[PET-OMat-S (machine-learned potential)] CaCdF4 (R-3m), +1.5% (10-10) biaxial strain: atomic volume = 14.1 A^3/atom